First-principles data

crystal  system  functional  remark  XPS chemical shift ΔEb of the Ga 2p level relative to its mean in the defect-free film [eV]
low-density non-crystalline InGaZnO4 (mass density 5.24 g/cm³)  Ga atom (neighbours O at 1.83, 1.84 and 1.89 Å; H at 1.59 Å; nearest metal Zn at 3.09 Å; 1.59 Å from the defect) at an O vacancy holding one H (charge -1; as H on metal; the missing O was bonded to 2 In, 1 Ga and 1 Zn; nearest metals Zn at 1.8 Å, Ga at 1.9 Å, In at 2.0 Å, In at 2.6 Å and In at 3.8 Å)  LAK ΔSCF on r²SCAN geometries  not checked against measurements; a learned potential made the glass; it may ionize in a larger cell; metals trap two of the electrons, and in HSE06 such forms are almost never as stable as charge +1; without the cell's charged background, about 0.2 eV higher per unit of positive charge  -0.22